Computed values

| Formula | Case | Method | Remark | Result |
|---|---|---|---|---|
| the aqueous equilibrium [Zr(OH)4(H2O)2] + C6H6O ⇌ [Zr(C6H5O)(OH)3(H2O)2] + H2O | ligand, in any protonation state: phenolate | DLPNO-CCSD(T)/CBS//B3LYP-D4 plus ωB97M-V/SMD solvation with no outer waters | not checked against measurements, and ωB97M-V/SMD's mean absolute error on binding constants is 9.3 log units | log Keq at 25 °C 2.4 |
| aqueous-phase conversion of [Te(HPO4)(OH)5]⁻ to [TeO(H2PO4)2(OH)3]⁻ by H3PO4 with release of H2O | ligand, in any protonation state: phosphate | LC-ωPBE-D3(BJ)/SMD//B3LYP-D4 with no outer waters | not checked against measurements, and ωB97M-V/SMD's mean absolute error on binding constants is 9.3 log units | log Keq at 25 °C 2.4 |
| equilibrium [Sb(OH)6]⁻ + C6H6O2 ⇌ [Sb(C6H4O2)(OH)4]⁻ + 2 H2O in aqueous solution | ligand, in any protonation state: catecholate | PBE0-D3(BJ)/SMD//B3LYP-D4 with no outer waters | not checked against measurements, and ωB97M-V/SMD's mean absolute error on binding constants is 9.3 log units | log Keq at 25 °C 7.2 |
| the aqueous equilibrium [Hf(OH)6]²⁻ + C6H5NO2 ⇌ [Hf(C6H4NO2)(OH)5]²⁻ + H2O | ligand, in any protonation state: picolinate | r²SCAN-D4/SMD//B3LYP-D4 with 12 explicit outer waters | not checked against measurements, and ωB97M-V/SMD's mean absolute error on binding constants is 2.5 log units; a structure keeps a stray imaginary mode | log Keq at 25 °C 4.5 |
| ligand-exchange equilibrium [TeF2(OH)2] + HF ⇌ [TeF3(OH)] + H2O in water | - | ωB97M-V/C-PCM//B3LYP-D4 with no outer waters | not checked against measurements, and ωB97M-V/SMD's mean absolute error on binding constants is 9.3 log units | log Keq at 25 °C -0.3 |
| aqueous conversion of [Zr(OH)4(H2O)2] and C4H7NO4 into [Zr(C4H5NO4)(OH)2(H2O)2] with elimination of 2 H2O | ligand, in any protonation state: iminodiacetate | r²SCAN-D4/SMD//B3LYP-D4 with no outer waters | not checked against measurements, and ωB97M-V/SMD's mean absolute error on binding constants is 9.3 log units | log Keq at 25 °C 13.5 |
| reaction of [Hf(C2O4)(OH)4]²⁻ with C2H2O4 in water to give [Hf(C2O4)2(OH)2(H2O)]²⁻ and H2O | ligand, in any protonation state: oxalate | PBE0-D3(BJ)/SMD//B3LYP-D4 with 12 explicit outer waters | not checked against measurements, and ωB97M-V/SMD's mean absolute error on binding constants is 2.5 log units | log Keq at 25 °C 16.9 |
| aqueous-phase conversion of [Sb(OH)6]⁻ to [Sb(C2H3O2)(OH)5]⁻ by C2H4O2 with release of H2O | ligand, in any protonation state: acetate | ωB97M-V/SMD//B3LYP-D4 with 12 explicit outer waters plus a DLPNO-CCSD(T) correction found without them | not checked against measurements, and ωB97M-V/SMD's mean absolute error on binding constants is 2.5 log units | log Keq at 25 °C 2.5 |
| reaction of [SiO2(OH)2]²⁻ with C7H6O3 in water to give [SiO(C7H4O3)(OH)2]²⁻ and H2O | ligand, in any protonation state: salicylate | r²SCAN-D4/SMD//B3LYP-D4 with no outer waters | not checked against measurements, and ωB97M-V/SMD's mean absolute error on binding constants is 9.3 log units | log Keq at 25 °C 12.2 |
| the aqueous equilibrium [Zr(OH)4(H2O)2] + C7H5NO4 ⇌ [Zr(C7H3NO4)(OH)2(H2O)2] + 2 H2O | ligand, in any protonation state: dipicolinate | LC-ωPBE-D3(BJ)/SMD//B3LYP-D4 with no outer waters | not checked against measurements, and ωB97M-V/SMD's mean absolute error on binding constants is 9.3 log units | log Keq at 25 °C 19.8 |
| the aqueous equilibrium [TeO(H3SiO4)(OH)4]⁻ + H4SiO4 ⇌ [TeO(H3SiO4)2(OH)3]⁻ + H2O | ligand, in any protonation state: silicate | LC-ωPBE-D3(BJ)/SMD//B3LYP-D4 with no outer waters | not checked against measurements, and ωB97M-V/SMD's mean absolute error on binding constants is 9.3 log units | log Keq at 25 °C 1.3 |
| uptake of one C4H6O5 by aqueous [MoO3(OH)]⁻ to form [MoO2(C4H4O5)(OH)(H2O)]⁻ | ligand, in any protonation state: L-malate | ωB97M-V/SMD//B3LYP-D4 with 12 explicit outer waters plus a DLPNO-CCSD(T) correction found without them | not checked against measurements, and ωB97M-V/SMD's mean absolute error on binding constants is 2.5 log units | log Keq at 25 °C 3.0 |
| the aqueous equilibrium [WO2(C2HO4)(C2O4)(H2O)]⁻ + C2H2O4 ⇌ [WO(C2HO4)(C2O4)2(H2O)]⁻ + H2O | ligand, in any protonation state: oxalate | ωB97M-V/SMD//B3LYP-D4 with no outer waters | not checked against measurements, and ωB97M-V/SMD's mean absolute error on binding constants is 9.3 log units | log Keq at 25 °C -3.1; standard free energy of reaction (ΔG°_r, 25 °C) 17.6 kJ mol⁻¹ |
| ligand-exchange equilibrium [Te(HO2)(OH)3(H2O)] + H2O2 ⇌ [Te(HO2)2(OH)2(H2O)] + H2O in water | ligand, in any protonation state: peroxide | ωB97M-V/SMD//B3LYP-D4 with 12 explicit outer waters | not checked against measurements, and ωB97M-V/SMD's mean absolute error on binding constants is 2.5 log units | log Keq at 25 °C -0.2; standard free energy of reaction (ΔG°_r, 25 °C) 1.0 kJ mol⁻¹ |
| ligand exchange reaction [Hf(C2H3O2)(OH)(H2O)4]²⁺ + C2H4O2 → [Hf(C2H3O2)2(H2O)4]²⁺ + H2O in water | ligand, in any protonation state: acetate | ωB97M-V/C-PCM//B3LYP-D4 with no outer waters | not checked against measurements, and ωB97M-V/SMD's mean absolute error on binding constants is 9.3 log units | log Keq at 25 °C 1.2 |
| uptake of one C7H6O3 by aqueous [MoO3(OH)]⁻ to form [MoO2(C7H4O3)(OH)(H2O)]⁻ | ligand, in any protonation state: salicylate | LC-ωPBE-D3(BJ)/SMD//B3LYP-D4 with no outer waters | not checked against measurements, and ωB97M-V/SMD's mean absolute error on binding constants is 9.3 log units | log Keq at 25 °C -2.3 |
| aqueous-phase addition reaction [MoO4]²⁻ + C6H6O3 → [MoO3(C6H5O3)(OH)]²⁻ | ligand, in any protonation state: maltolate | ωB97M-V/SMD//B3LYP-D4 with 12 explicit outer waters plus a DLPNO-CCSD(T) correction found without them | not checked against measurements, and ωB97M-V/SMD's mean absolute error on binding constants is 2.5 log units | log Keq at 25 °C 1.2 |
| uptake of one C2H5NO2 by aqueous [WO3(OH)]⁻ to form [WO2(C2H4NO2)(OH)2]⁻ | ligand, in any protonation state: acetohydroxamate | PBE0-D3(BJ)/SMD//B3LYP-D4 with no outer waters | not checked against measurements, and ωB97M-V/SMD's mean absolute error on binding constants is 9.3 log units | log Keq at 25 °C 2.0 |
| reaction [Sb(H3SiO4)(OH)2] + H4SiO4 ⇌ [Sb(H3SiO4)2(OH)(H2O)] in aqueous solution | ligand, in any protonation state: silicate | ωB97M-V/C-PCM//B3LYP-D4 with no outer waters | not checked against measurements, and ωB97M-V/SMD's mean absolute error on binding constants is 9.3 log units | log Keq at 25 °C 1.6 |
| ligand-exchange equilibrium [TeO(OH)2(H2O)] + C2H2O4 ⇌ [Te(C2HO4)(OH)3] + H2O in water | ligand, in any protonation state: oxalate | r²SCAN-D4/SMD//B3LYP-D4 with no outer waters | not checked against measurements, and ωB97M-V/SMD's mean absolute error on binding constants is 9.3 log units | log Keq at 25 °C 5.8 |
| ligand exchange reaction [TiO(C2H4O2)(H2O)4]²⁺ + C2H4O2 → [TiO(C2H4O2)2(H2O)3]²⁺ + H2O in water | ligand, in any protonation state: acetate | DLPNO-CCSD(T)/CBS//B3LYP-D4 plus ωB97M-V/SMD solvation with no outer waters | not checked against measurements, and ωB97M-V/SMD's mean absolute error on binding constants is 9.3 log units | log Keq at 25 °C -4.3 |
| solution equilibrium [Hf(OH)6]^2- + C2H5NO2 <=> [Hf(C2H3NO2)(OH)4]^2- + 2 H2O with water as the solvent | ligand, in any protonation state: acetohydroxamate | r²SCAN-D4/SMD//B3LYP-D4 with 12 explicit outer waters | not checked against measurements, and ωB97M-V/SMD's mean absolute error on binding constants is 2.5 log units; a structure keeps a stray imaginary mode | log Keq at 25 °C 5.6 |
| aqueous-phase conversion of [MoO2(C3H2O4)(OH)(H2O)]⁻ to [MoO2(C3H2O4)(C3H3O4)(H2O)]⁻ by C3H4O4 with release of H2O | ligand, in any protonation state: malonate | r²SCAN-D4/SMD//B3LYP-D4 with no outer waters | not checked against measurements, and ωB97M-V/SMD's mean absolute error on binding constants is 9.3 log units | log Keq at 25 °C 0.1 |
| aqueous conversion of [WO2(OH)2(H2O)2] and C7H6O3 into [WO(C7H4O3)(OH)2(H2O)] with elimination of 2 H2O | ligand, in any protonation state: salicylate | ωB97M-V/C-PCM//B3LYP-D4 with no outer waters | not checked against measurements, and ωB97M-V/SMD's mean absolute error on binding constants is 9.3 log units | log Keq at 25 °C 0.7 |
| ligand-exchange equilibrium [Ti(C2O4)(OH)2(H2O)2] + C2H2O4 ⇌ [Ti(C2O4)2(H2O)3] + H2O in water | ligand, in any protonation state: oxalate | LC-ωPBE-D3(BJ)/SMD//B3LYP-D4 with no outer waters | not checked against measurements, and ωB97M-V/SMD's mean absolute error on binding constants is 9.3 log units | log Keq at 25 °C -2.7 |
| aqueous conversion of [WO(OH)3(H2O)2] and C2H5NO2 into [WO(C2H4NO2)(OH)2(H2O)] with elimination of 2 H2O | ligand, in any protonation state: glycinate | ωB97M-V/SMD//B3LYP-D4 with 12 explicit outer waters | not checked against measurements, and ωB97M-V/SMD's mean absolute error on binding constants is 2.5 log units | log Keq at 25 °C 1.7; standard free energy of reaction (ΔG°_r, 25 °C) -9.6 kJ mol⁻¹ |
| the aqueous equilibrium [Hf(C6H4O2)(OH)2(H2O)2] + C6H6O2 ⇌ [Hf(C6H4O2)2(H2O)3] + H2O | ligand, in any protonation state: catecholate | r²SCAN-D4/SMD//B3LYP-D4 with 12 explicit outer waters | not checked against measurements, and ωB97M-V/SMD's mean absolute error on binding constants is 2.5 log units | log Keq at 25 °C 6.7 |
| ligand-exchange equilibrium [Pt(OH)4(H2O)2] + NH3 ⇌ [Pt(NH3)(OH)4(H2O)] + H2O in water | - | PBE0-D3(BJ)/SMD//B3LYP-D4 with no outer waters | not checked against measurements, and ωB97M-V/SMD's mean absolute error on binding constants is 9.3 log units | log Keq at 25 °C 13.9 |
| reaction of [Hf(OH)6]²⁻ with C9H7NO in water to give [Hf(C9H6NO)(OH)5]²⁻ and H2O | ligand, in any protonation state: 8-hydroxyquinolinate | r²SCAN-D4/SMD//B3LYP-D4 with no outer waters | not checked against measurements, and ωB97M-V/SMD's mean absolute error on binding constants is 9.3 log units | log Keq at 25 °C 2.7 |
| aqueous conversion of [Sb(H2PO4)(OH)2(H2O)2] and H3PO4 into [Sb(H2PO4)2(OH)(H2O)] with elimination of 2 H2O | ligand, in any protonation state: phosphate | r²SCAN-D4/SMD//B3LYP-D4 with no outer waters | not checked against measurements, and ωB97M-V/SMD's mean absolute error on binding constants is 9.3 log units | log Keq at 25 °C 4.0 |
| aqueous-phase conversion of [TaOF2(OH)2(H2O)]⁻ to [TaOF3(OH)(H2O)]⁻ by HF with release of H2O | - | ωB97M-V/SMD//B3LYP-D4 with 12 explicit outer waters | not checked against measurements, and ωB97M-V/SMD's mean absolute error on binding constants is 2.5 log units | log Keq at 25 °C 6.5; standard free energy of reaction (ΔG°_r, 25 °C) -36.9 kJ mol⁻¹ |
| aqueous-phase conversion of [Ta(C2O4)2(OH)2(H2O)]⁻ to [Ta(C2O4)3(H2O)2]⁻ by C2H2O4 with release of H2O | ligand, in any protonation state: oxalate | ωB97M-V/SMD//B3LYP-D4 with no outer waters | not checked against measurements, and ωB97M-V/SMD's mean absolute error on binding constants is 9.3 log units | log Keq at 25 °C 0.4; standard free energy of reaction (ΔG°_r, 25 °C) -2.3 kJ mol⁻¹ |